Computed values

Pb$_{6}$STe$_{5}$ (C2/m) | HSE06 | theoretical minimum direct band gap 1.024 eV